| Formula | Space group | System | Functional | Remark | Result |
|---|---|---|---|---|---|
| GeO | - | Al_Ge center in a sheet, 6.25% Al doping | r2SCAN meta-GGA | - | net spin moment of the cell 1 μB; largest spin moment on one atom 0.097 μB |
| Ga4N3P | Pmn2_1 | V_N^{0} center (site 2 of 2), 32-atom cell, μ_i = μ_i(pure element) | r²SCAN+rVV10 | doubtful: it includes the strain energy of another functional's geometry | formation energy 2.97 eV |
| SnSi4C5 | Cm | V_C^{0} center (site 3 of 5), simulation box of 30 atoms | r2SCAN meta-GGA | - | largest shift of a host atom 0.200 Å |
| Hf6InN | R-3 | (11-20) face, thickness t = 12.6 Å | optB88-vdW | - | density of states within about 0.2 eV of the Fermi level 0.953 states/eV per atom |
| CoNiAs | F-43m | (110) face, thickness t = 5.7 Å | PBEsol+DMFT | - | largest lasting moment of a d shell in the paramagnet 0.698 μB; largest instantaneous moment of a d shell 1.487 μB; mass enhancement of the quasiparticles 2.107 |
| Ba2ZnNSb | P2_1/m | - | DFT (PBEsol) | - | formation energy -0.76 eV/atom |
| Sr4Sn2Bi5 | P2/m | (100) face, thickness t = 16.0 Å | r²SCAN+SOC | - | theoretical band gap 0.00 eV |
| Hf2Ta2Se7Te | Pm | - | HSE06+D3(BJ) | - | density of states within about 0.4 eV of the Fermi level 0.297 states/eV per atom |
| Sc5AlN6 | Pmmm | O_i^{0} center, simulation box of 48 atoms | r2SCAN meta-GGA | - | theoretical widest gap near the Fermi level 0.640 eV; theoretical gap between filled and empty levels 0.640 eV |
| Cd2Hg4S3Se3 | Cm | - | r2SCAN meta-GGA | - | lattice constant a 18.57 Å; lattice constant b 4.284 Å; lattice constant c 8.565 Å; density 6.814 g/cm³; mean distance to the nearest neighbour 2.597 Å; β of the conventional cell 103.3 ° |
| Pt2Al3 | P-3m1 | Ir_Al center (11-fold site), site fraction 1/27 | MACE-MPA-0 (machine-learned potential) | - | substitution energy 1.92 eV |
| AgSbS2 | P2/c | (010) face, thickness t = 11.4 Å | r2SCAN meta-GGA | - | ionization energy 4.65 eV |